Simulation summary

Al2Ru3Ta(110) slab [P4/mmm, no. 123], film thickness 6.5 Å / r2SCAN / surface formation energy 2.7 J/m²
AgLaO(100) slab [P4/nmm, no. 129], film thickness 12.0 Å / r2SCAN / surface formation energy 0.7 J/m²
Mo3NbTa2(110) slab [P4/mmm, no. 123], film thickness 6.8 Å / HISS (remark: doubtful: it includes the strain energy of another functional's geometry) / surface formation energy 3.2 J/m²
NaCoF3 [Cmcm], (110) surface, 11.4 Å film / r²SCAN+rVV10 (remark: doubtful: it includes the strain energy of another functional's geometry) / surface formation energy 0.8 J/m²
Pb3Ba(0001) slab [R-3m, no. 166], film thickness 5.7 Å / optB88-vdW (remark: doubtful: it includes the strain energy of another functional's geometry) / surface formation energy 0.4 J/m²
Hf2Au2In [P42/mnm], (100) surface, 11.2 Å film / HSE06 (remark: doubtful: it includes the strain energy of another functional's geometry) / surface formation energy 1.8 J/m²
CrSc2H6(111) slab [Fm-3m, no. 225], film thickness 15.0 Å / PBEsol / surface formation energy 1.1 J/m²
CuRbO2(100) slab [C2/c, no. 15], film thickness 12.7 Å / PBEsol / surface formation energy 0.5 J/m²